r²SCANh predicts that B1 KI (on the r2SCAN+rVV10 structure) has a calculated band gap of 5.2 eV. When it is measured, the band gap is 6.0 eV (rocksalt).